{"compound": "Sb2STe2", "space_group": "R3m", "system": "neutral S-on-Sb antisite (3-fold site), 35-atom cell, from the pure elements", "method": "PET-OMat-S+D3(BJ) (machine-learned potential)", "E_form [eV]": 1.36}
{"compound": "Mg", "space_group": "Fm-3m", "system": "neutral lattice vacancy, 27-atom cell, μ_i = μ_i(pure element)", "method": "DFT (PBEsol)", "E_form [eV]": 0.97, "measured": "Mg (hcp, P63/mmc): vacancy formation energy = 0.79 eV"}
{"compound": "C5 Si4 Sn1", "space_group": "P3m1", "system": "neutral C antisite on the Si site (site 2 of 4), 40-atom cell, μ_i = μ_i(pure element)", "method": "PET-OMat-S (machine-learned potential)", "E_form [eV]": 4.31}
{"compound": "Al3 In1 Sb4", "space_group": "Pmm2", "system": "neutral Sb monovacancy (next to 4 Al), 32-atom cell, μ_i = μ_i(pure element)", "method": "MACE-MPA-0 (machine-learned potential)", "E_form [eV]": 3.07}
{"compound": "Mo1 Se2 Te2 W1", "space_group": "P3m1", "system": "neutral Mo antisite on the Te site (next to 3 Mo), 24-atom cell, μ_i = μ_i(pure element)", "method": "PET-OMat-S (machine-learned potential)", "remark": "doubtful: it includes the strain energy of another functional's geometry", "E_form [eV]": 3.92}
{"compound": "kappa-phase Hf9W4S", "system": "neutral Hf antisite on the W site (next to 6 Hf and 6 W), 28-atom cell, μ_i = μ_i(pure element)", "method": "PET-OMAD-S (machine-learned potential)", "E_form [eV]": 1.00}
{"compound": "Au3 P1 S3", "space_group": "R3c", "system": "neutral P monovacancy, 28-atom cell, μ_i = μ_i(pure element)", "method": "DFT (PBE)", "remark": "doubtful: it includes the strain energy of another functional's geometry", "E_form [eV]": 2.38}
{"compound": "Al1 As4 In4 P1", "space_group": "Cm", "system": "neutral Al antisite on the In site (site 2 of 4), 30-atom cell, μ_i = μ_i(pure element)", "method": "DFT-LDA", "E_form [eV]": -0.56}
{"compound": "Pt4 S4 Se3 Te1", "space_group": "P1", "system": "neutral Se antisite on the Pt site (next to 4 S and 2 Se), 24-atom cell, μ_i = μ_i(pure element)", "method": "DFT (PBEsol)", "remark": "doubtful: it includes the strain energy of another functional's geometry", "E_form [eV]": 1.69}
{"compound": "Ga1 In1 O4 Zn1", "space_group": "R3m", "system": "neutral Ga antisite on the Zn site, 28-atom cell, μ_i = μ_i(pure element)", "method": "DFT (PBE)", "remark": "doubtful: it includes the strain energy of another functional's geometry", "E_form [eV]": -0.03}
{"compound": "Al1 As3 In2", "space_group": "I-4m2", "system": "neutral interstitial Al, 30-atom cell, μ_i = μ_i(pure element)", "method": "MACE-MPA-0 (machine-learned potential)", "E_form [eV]": 1.84}
{"compound": "Bi1 Sb3 Te6", "space_group": "Cm", "system": "neutral Te monovacancy (next to 1 Bi and 2 Sb), 30-atom cell, μ_i = μ_i(pure element)", "method": "PBE+rVV10L", "remark": "doubtful: it includes the strain energy of another functional's geometry", "E_form [eV]": 1.39}
{"compound": "N4 Ti1 Zr3", "space_group": "P4/mmm", "system": "neutral Zr monovacancy (site 1 of 2), +0.75% biaxial (001) strain, 32-atom supercell, elemental reference states", "method": "PET-MAD-S 1.6 (machine-learned potential)", "E_form [eV]": 2.80}
{"compound": "ZB GaAs", "system": "neutral As monovacancy, 32-atom cell, Ga-rich growth conditions", "method": "DFT-LDA", "remark": "doubtful: it includes the strain energy of another functional's geometry", "E_form [eV]": 3.10}
{"compound": "NaBr", "space_group": "R-3m", "system": "neutral Na interstitial, under +1.5% of biaxial strain in the (111) plane, 32-atom cell, Br-rich", "method": "PBE+D3(BJ)", "remark": "doubtful: it includes the strain energy of another functional's geometry", "E_form [eV]": 5.15}
{"compound": "S1 Sb6 Se4 Te4", "space_group": "Cm", "system": "neutral interstitial S, 30-atom cell, μ_i = μ_i(pure element)", "method": "optB88-vdW", "remark": "doubtful: it includes the strain energy of another functional's geometry", "E_form [eV]": 1.14}
{"compound": "Ge3 N8 Si3", "space_group": "R3", "system": "neutral Ge antisite on the Si site, 28-atom cell, μ_i = μ_i(pure element)", "method": "LAK", "remark": "doubtful: it includes the strain energy of another functional's geometry", "E_form [eV]": 2.30}
{"compound": "rock-salt ScC", "space_group": "Fm-3m", "system": "neutral H interstitial, 54-atom cell, Sc-rich", "method": "DFT-LDA", "remark": "doubtful: it includes the strain energy of another functional's geometry", "E_form [eV]": -1.09}
{"compound": "Au2 Bi1", "space_group": "Fd-3m", "system": "neutral Bi monovacancy, 24-atom cell, Bi-rich growth conditions", "method": "DFT (PBE)", "remark": "doubtful", "E_form [eV]": 0.89}
{"compound": "Fe3 Li4 Mo1 P4", "space_group": "Amm2", "system": "neutral Li monovacancy (next to 4 Fe and 5 P), 24-atom cell, μ_i = μ_i(pure element)", "method": "SevenNet-l3i5 (machine-learned potential)", "E_form [eV]": 1.55}
{"compound": "Cu5AuSn2", "space_group": "Amm2", "system": "neutral Au vacancy, 32-atom cell, from the pure elements", "method": "r2SCAN meta-GGA", "E_form [eV]": 0.38}
{"compound": "In2 S1 Se1", "space_group": "Pmn2_1", "system": "neutral Se antisite on the In site (next to 1 In and 3 S), 32-atom cell, μ_i = μ_i(pure element)", "method": "r²SCAN+D3(BJ)", "remark": "doubtful: it includes the strain energy of another functional's geometry", "E_form [eV]": 2.87}
{"compound": "Mo1 Si8 W3", "space_group": "P2/m", "system": "neutral W monovacancy (site 2 of 2), 24-atom cell, μ_i = μ_i(pure element)", "method": "MACE-MPA-0 (machine-learned potential)", "E_form [eV]": 2.98}
{"compound": "pyrite-type PtP2", "space_group": "Pa-3", "system": "neutral P vacancy, 24-atom cell, Pt-rich", "method": "PET-OMat-S (machine-learned potential)", "E_form [eV]": 2.12}
{"compound": "GeSi3", "space_group": "Cm", "system": "neutral Si vacancy (site 1 of 9), 36-atom cell, Ge-rich", "method": "PET-OMat-S (machine-learned potential)", "E_form [eV]": 3.34}
{"compound": "Nb5Si3", "space_group": "P63/mcm", "system": "neutral Nb vacancy (8-fold site), 32-atom cell, Si-rich", "method": "PET-MAD-S 1.6 (machine-learned potential)", "E_form [eV]": 0.99}
{"compound": "Au2 In1 Sb2 Sn1", "space_group": "R3m", "system": "neutral Sb monovacancy (10-fold site), 24-atom cell, μ_i = μ_i(pure element)", "method": "DFT (PBE)", "E_form [eV]": 0.17}
{"compound": "Al1 B1 N2", "space_group": "R3m", "system": "neutral Al antisite on the B site, 28-atom cell, μ_i = μ_i(pure element)", "method": "DFT (PBEsol)", "E_form [eV]": -1.23}
{"compound": "Hf2 Se6 Zr1", "space_group": "P-3m1", "system": "neutral Hf antisite on the Zr site, 36-atom cell, μ_i = μ_i(pure element)", "method": "DFT-LDA", "remark": "doubtful: it includes the strain energy of another functional's geometry", "E_form [eV]": 0.12}
{"compound": "CsInO2", "space_group": "P63/mmc", "system": "neutral In interstitial, 32-atom cell, from the pure elements", "method": "PW91", "remark": "doubtful: it includes the strain energy of another functional's geometry", "E_form [eV]": 7.49}
{"compound": "Na3 O4 V1", "space_group": "I-42m", "system": "neutral H interstitial, +2.4% biaxial (001) strain, 32-atom supercell, elemental reference states", "method": "DFT (PBEsol)", "E_form [eV]": 1.19}
{"compound": "alpha-Ta2C", "space_group": "P-3m1", "system": "neutral C vacancy, 27-atom cell, C-rich", "method": "r²SCAN+rVV10", "remark": "doubtful: it includes the strain energy of another functional's geometry", "E_form [eV]": 3.39}